DFT results

Q: What does r2SCAN+rVV10 give for KCuSe [P63/mmc]?
A: The net magnetic moment is 0.00 μB/atom.

Q: What does r²SCAN give for ThSi [Cmcm]?
A: The calculated band gap is 0.00 eV.

Task: estimate the r²SCAN result for orthorhombic CdBa2Sb2 [Ibam, #72].
Answer: volume 38.4 Å³/atom

Q: What does r2SCAN+rVV10 give for orthorhombic CuBiSrTe3 [Cmcm, #63]?
A: The volume is 30.1 Å³/atom.